First-principles data

According to optB88-vdW//r2SCAN+rVV10, TiCl4 adsorbed on OH-covered Cu2O(100) (5.6 bridging OH per nm²), a model for native Cu oxide (simulation cell cross-section 1.43 nm²) (remark: not checked against measurements; includes a rearrangement of the surface) has a molecular adsorption energy, E(surface + molecule) − E(surface) − E(molecule) of -1.09 eV.

At the HSE06-D3(BJ)//r2SCAN+rVV10 level, trimethoxy(phenyl)silane adsorbed on amorphous HfO2 with 6.7×10¹⁴ OH/cm² (simulation cell cross-section 1.19 nm²) (remark: not checked against measurements; includes a surface proton's move; one patch of a glass that a learned potential made) shows a molecular adsorption energy, E(surface + molecule) − E(surface) − E(molecule) of -1.85 eV.

At the rev-vdW-DF2//r2SCAN+rVV10 level, trichloro(cyclopentadienyl)hafnium adsorbed on a full inhibitor layer of butanethiol (bound by BuSH → C4H9S* + ½ H2; 5.7 per nm²) on bare Ru(0001) (1.57 nm² cell) (remark: not checked against measurements) shows a molecular adsorption energy, E(surface + molecule) − E(surface) − E(molecule) of -0.44 eV.

At the r2SCAN+rVV10 level, tetrakis(dimethylamido)molybdenum adsorbed on a full inhibitor layer of acetylacetone (enol) (bound by Hacac → C5H7O2* + ½ H2; 2.7 per nm²) on bare W(110) (1.48 nm² cell) (remark: not checked against measurements) shows a molecular adsorption energy, E(surface + molecule) − E(surface) − E(molecule) of -0.73 eV.

At the HSE06-D3(BJ)//r2SCAN+rVV10 level, bis(2,4-dimethylpentadienyl)ruthenium adsorbed on a full inhibitor layer of acetic acid (bound by AcOH + OH* → C2H3O2* + H2O; 3.4 per nm²), less one molecule per cell, on amorphous SiO2 with 4.1 OH per nm² (1.45 nm² cell) (remark: not checked against measurements; one patch of a glass that a learned potential made; the slab has a lower form) shows a molecular adsorption energy, E(surface + molecule) − E(surface) − E(molecule) of -0.87 eV.

At the r2SCAN+rVV10 level, bis(ethylcyclopentadienyl)ruthenium adsorbed on a full inhibitor layer of acetylacetone (enol) (bound by Hacac → C5H7O2* + ½ H2; 3.4 per nm²), less one molecule per cell, on TiN(100) (clean surface) (simulation cell cross-section 1.78 nm²) (remark: not checked against measurements; its electronic state is in doubt) shows a molecular adsorption energy, E(surface + molecule) − E(surface) − E(molecule) of -0.63 eV.

According to HSE06-D3(BJ)//r2SCAN+rVV10, (dimethylamino)dimethyl(3,3,3-trifluoropropyl)silane adsorbed on amorphous Si3N4 with 4.3 NH2 and 4.3 NH per nm² (1.16 nm² cell) (remark: not checked against measurements; one patch of a glass that a learned potential made; the slab has a lower form) has a molecular adsorption energy, E(surface + molecule) − E(surface) − E(molecule) of -0.90 eV.

According to rev-vdW-DF2//r2SCAN+rVV10, bis(cyclopentadienyl)ruthenium adsorbed on a full inhibitor layer of butylphosphonic acid (bound by BuPO3H2 → PC4H10O3* + ½ H2; 5.4 per nm²) on Cu (111), bare (simulation cell cross-section 1.48 nm²) (remark: not checked against measurements) has a molecular adsorption energy, E(surface + molecule) − E(surface) − E(molecule) of -0.39 eV.